Simulation summary

formula & system & functional & remark & average effective coordination number of Er & average bond length of Er [Å] & average effective coordination number of Hf & average bond length of Hf [Å] & average effective coordination number of O & average bond length of O [Å] \\
\hline
t-HfO2:Er (P42/nmc) with 18.8% Er on the cation sublattice and 4.69% charge-compensating V_O on the O sublattice & cell and ions relaxed to zero stress, single Hf26Er6O61 SQS cell & r²SCAN+rVV10 & the tetragonal cell is distorted, and is tetragonal only on average; nearer to cubic than to tetragonal & 7.2 & 2.305 & 6.7 & 2.136 & 3.5 & 2.158 \\